Li2HPS4 (P1, #1) / SG4 / E_form: -0.6 eV atom⁻¹
Zr2AgSe4 (I4_1/amd, #141) / r²SCAN / lattice constant a: 7.920 Å / lattice constant c: 11.24 Å